First-principles data

1. Y₂O₃(111) (bixbyite, clean surface), F atom (bonded to 3 Y of the surface) of reacted MoF6 (split into F5Mo (on O and Y) and F (on Y)), surface concentration Γ = 0.52 nm⁻²: r²SCAN+rVV10 (remark: other products may be lower) min. F-Y bond length (to surface) 2.40 Å, max. F-Y bond length (adsorbate-substrate) 2.54 Å, height above the topmost non-hydrogen atom of the adsorbate-free surface 0.1 Å